DFT results

[HSE06] Cs4TlPb2BiO6 (R3m, No. 160): E_f = -1.16 eV per atom